Simulation summary

1. TiPdNi₂Ge₂ (P4mm, #99): PBEsol near-Fermi-level density of states (DOS, window half-width ≈ 0.2 eV) 1.066 states/eV per atom, modulus of rigidity (Hill average) 41.41 GPa, Hill-averaged Young's modulus 114.9 GPa, elastic modulus C11 196.1 GPa, elastic modulus C12 144.4 GPa, elastic modulus C13 149.2 GPa
2. GeSi2N4 (Fd-3m), at 2.5 GPa: HSE06 calculated band gap E_g 4.80 eV